Computed values

Task: estimate the r²SCAN+rVV10 result for Sr4AsI5 (space group C2/m).
Answer: mh* along b 0.45 m_0, mh* (∥ c) 3.5 m_0 and mh* normal to the bc plane 50 m_0

Task: estimate the r²SCAN+U result for Ca2NiPoO6 (space group P21/c).
Answer: mh at 4° to the (001) plane normal 0.82 m_0, mh* along b 1.8 m_0 and effective hole mass along a direction 4° from the a axis 1.9 m_0

Task: estimate the r²SCAN+rVV10 result for ScCmCl6 (space group C2).
Answer: mh at 13° to the (001) plane normal 1.2 m_0, mh* along b 5.0 m_0 and effective hole mass along a direction 13° from the a axis 5.9 m_0

Q: What does r²SCAN+rVV10 give for ZrGeTe3 (space group Pnma)?
A: The mh* along b is 0.46 m_0, the mh* along a is 0.97 m_0 and the mh* (∥ c) is 1.2 m_0.

Q: What does r²SCAN+rVV10 give for KTlZrS3 (space group P21/m)?
A: The effective hole mass along a direction 4° from the a axis is 0.26 m_0, the mh* along b is 2.3 m_0 and the mh at 4° to the (001) plane normal is 5.3 m_0.

Q: What does r2SCAN give for Rh2S3 (space group R-3)?
A: The ab-plane hole mass is 1.2 m_0 and the mh* (∥ c) is 2.4 m_0.

Q: What does r²SCAN+rVV10 give for Cs2Pb2Cl5F (space group Amm2)?
A: The mh* along a is 0.23 m_0, the mh* (∥ c) is 0.31 m_0 and the mh* along b is 0.66 m_0.

Q: What does r2SCAN give for RbTl2ReF8 (space group P2/m)?
A: The m*h (16° off [101]) is 46 m_0.

Q: What does r²SCAN+U+rVV10 give for MnGeBr4 (space group C2/m)?
A: The mh at 3° to the (001) plane normal is 1.1 m_0, the mh* along b is 1.2 m_0 and the effective hole mass along a direction 3° from the a axis is 2.1 m_0.

Q: What does r²SCAN+rVV10 give for antimony pentachloride (SbCl5) (space group P63/mmc)?
A: The ab-plane hole mass is 11 m_0 and the mh* (∥ c) is 3.3 m_0.

Task: estimate the r²SCAN+U result for Tl2CaFeF6 (space group I4/mmm).
Answer: ab-plane hole mass 25 m_0

Task: estimate the r2SCAN result for RbAs2F7 (space group P1).
Answer: effective hole mass along a direction 9° from the a axis 6.8 m_0, m*h (7° off [011]) 15 m_0 and hole mass 24° off the (010) normal 26 m_0